| crystal | theory | remark | result | experiment |
|---|---|---|---|---|
| Im-3m Nb(100) on P42/nmc ZrO2(001) | r²SCAN+rVV10 with HSE06 band edges | this method failed a lab check: a barrier's change between two metals on one substrate | n-type SBH 1.25 eV; p-type SBH 4.44 eV | - |
| Ir(111) on top of trigonal GeO2(10-11) | r²SCAN+rVV10 with HSE06 band edges | this method failed a lab check: a barrier's change between two metals on one substrate | n-type SBH 1.15 eV; p-type SBH 4.28 eV | - |
| P6/mmm NdGa2(0001) on P42/n Ag4SiO4(101) | r²SCAN+rVV10 with HSE06 band edges | this method failed a lab check: a barrier's change between two metals on one substrate; 4f levels left out | n-type SBH 0.245 eV; p-type SBH 1.55 eV | - |
| NiTe2 contact to 1L ZrNCl | r²SCAN+rVV10 with HSE06 band edges | this method failed a lab check: a barrier's change between two contacts, against spectra | n-type SBH 0.258 eV; p-type SBH 2.62 eV | - |
| Ni(001) on La2SiO5(100) (X1 oxyorthosilicate structure) | r²SCAN+rVV10 with HSE06 band edges | - | n-type SBH 2.55 eV | - |
| YMg(100) on top of Cu2CdGeTe4(001) | r²SCAN+rVV10 with HSE06 band edges | this method failed a lab check: a barrier's change between two metals on one substrate | n-type SBH 0.487 eV; p-type SBH 0.0384 eV | - |
| Fe3Si on GaP(001) | r²SCAN with HSE06 band edges | this method failed a lab check: a barrier's change between two contacts on one III–V crystal; this method failed a lab check: a barrier's change between two nitrides or other such compounds on Si or Ge | n-type SBH 0.903 eV; p-type SBH 1.33 eV | - |
| P63/mmc La(0001) on I41/a CaMoO4(112) | r²SCAN+rVV10 with HSE06 band edges | this method failed a lab check: a barrier's change between two metals on one substrate | n-type SBH 0.432 eV; p-type SBH 4.39 eV | - |
| NiSi2(111) contact to 1L SnS | r²SCAN+rVV10 with HSE06 band edges | this method failed a lab check: a barrier's change between two contacts, against spectra | n-type SBH 0.877 eV; p-type SBH 1.26 eV | - |
| VSe2 contact to 1L ZrS2 | r²SCAN+rVV10 with HSE06 band edges | this method failed a lab check: a barrier's change between two contacts, against spectra | n-type SBH 0.340 eV; p-type SBH 1.65 eV | - |
| Fm-3m Al(110) on P4/nmm LaOF(101) | r²SCAN+rVV10 with HSE06 band edges | this method failed a lab check: a barrier's change between two metals on one substrate | n-type SBH 2.40 eV; p-type SBH 3.99 eV | - |
| Cmcm LaRh(010) on P212121 BeO2H2(001) | r²SCAN+rVV10 with HSE06 band edges | this method failed a lab check: a barrier's change between two metals on one substrate | n-type SBH 1.76 eV; p-type SBH 5.85 eV | - |
| Re(10-11) on top of SeO2(100) | r²SCAN+rVV10 with HSE06 band edges | this method failed a lab check: a barrier's change between two metals on one substrate | n-type SBH 1.98 eV; p-type SBH 3.03 eV | - |
| Al(100) on top of NaO(10-10) | r²SCAN+rVV10 with HSE06 band edges | this method failed a lab check: a barrier's change between two metals on one substrate | n-type SBH 1.32 eV; p-type SBH 2.65 eV | - |
| δ-NbN(100) on top of monoclinic HfZrO4(001) [ferroelectric hafnia (100)] | r²SCAN+rVV10 with HSE06 band edges | this method failed a lab check: a barrier's change between two metals on one substrate | n-type SBH 1.30 eV; p-type SBH 4.42 eV | - |
| Fm-3m LaSe(100) on P-3m1 CaMg2As2(10-11) | r²SCAN+rVV10 with HSE06 band edges | this method failed a lab check: a barrier's change between two metals on one substrate | n-type SBH 0.357 eV; p-type SBH 1.49 eV | - |
| Cu(111) on top of Na3OCl(100), coincidence cell 3 | r²SCAN+rVV10 with HSE06 band edges | this method failed a lab check: a barrier's change between two metals on one substrate | n-type SBH 0.656 eV; p-type SBH 3.01 eV | - |
| Zr2InN(0001) on top of TiO2(110) [P4_2/mnm] | r²SCAN+rVV10 with HSE06 band edges | this method failed a lab check: a barrier's change between two metals on one substrate | n-type SBH 0.394 eV; p-type SBH 2.98 eV | - |
| HoRh(110) on top of trigonal SiO2(01-11) | r²SCAN+rVV10 with HSE06 band edges | this method failed a lab check: a barrier's change between two metals on one substrate; 4f levels left out | n-type SBH 2.50 eV; p-type SBH 5.36 eV | - |
| Pt(100) on top of SrTiO3(100) | r²SCAN+rVV10 with HSE06 band edges | this method failed a lab check: a barrier's change between two metals on one substrate | n-type SBH 0.591 eV; p-type SBH 2.74 eV | Pt on SrTiO3: Schottky barrier for electrons = 0.6 eV (n-type, in air) |
| Ta(110) on top of TiO2(101) [I4_1/amd] | r²SCAN+rVV10 with HSE06 band edges | this method failed a lab check: a barrier's change between two metals on one substrate | n-type SBH 0.144 eV; p-type SBH 3.45 eV | - |
| Ir(111) on LiF(001) (rock salt structure) | r²SCAN+rVV10 with HSE06 band edges | - | n-type SBH 7.44 eV | - |
| RuAl(110) on top of Sc2O3(110) | r²SCAN+rVV10 with HSE06 band edges | this method failed a lab check: a barrier's change between two metals on one substrate | n-type SBH 2.10 eV; p-type SBH 3.59 eV | - |
| Cu(100) on top of AgLaOS(001), coincidence cell 2 | r²SCAN+rVV10 with HSE06 band edges | this method failed a lab check: a barrier's change between two metals on one substrate | n-type SBH 1.64 eV; p-type SBH 0.757 eV | - |
| NiSi(111) on top of HfSe3(10-1), coincidence cell 2 | r²SCAN+rVV10 with HSE06 band edges | this method failed a lab check: a barrier's change between two metals on one substrate | n-type SBH 0.862 eV; p-type SBH -0.0349 eV | - |
| LiZn(110) on top of TiO2(110) [P4_2/mnm], coincidence cell 2 | r²SCAN+rVV10 with HSE06 band edges | this method failed a lab check: a barrier's change between two metals on one substrate | n-type SBH 0.371 eV; p-type SBH 3.00 eV | - |
| Ag(100) on top of Nd2O2Se(01-11), coincidence cell 2 | r²SCAN+rVV10 with HSE06 band edges | this method failed a lab check: a barrier's change between two metals on one substrate; 4f levels left out | n-type SBH 1.13 eV; p-type SBH 1.86 eV | - |
| In–AlSb(110) interface | r²SCAN with HSE06 band edges | this method failed a lab check: a barrier's change between two contacts on one III–V crystal; this method failed a lab check: a barrier's change between two nitrides or other such compounds on Si or Ge | n-type SBH 1.13 eV; p-type SBH 0.446 eV | - |
| Ca–GaSb(110) interface | r²SCAN with HSE06 band edges | this method failed a lab check: a barrier's change between two contacts on one III–V crystal; this method failed a lab check: a barrier's change between two nitrides or other such compounds on Si or Ge | n-type SBH 0.348 eV; p-type SBH 0.189 eV | - |
| NiSi on InP(001) | r²SCAN with HSE06 band edges | this method failed a lab check: a barrier's change between two contacts on one III–V crystal; this method failed a lab check: a barrier's change between two nitrides or other such compounds on Si or Ge | n-type SBH 0.391 eV; p-type SBH 0.945 eV | - |
| Tl(0001)/brookite-type TiO2(110) interface | r²SCAN+rVV10 with HSE06 band edges | - | n-type SBH 0.374 eV | - |
| Yb3Si5–InAlP2(001) interface | r²SCAN with HSE06 band edges | this method failed a lab check: a barrier's change between two contacts on one III–V crystal; this method failed a lab check: a barrier's change between two nitrides or other such compounds on Si or Ge | n-type SBH 0.330 eV; p-type SBH 1.90 eV | - |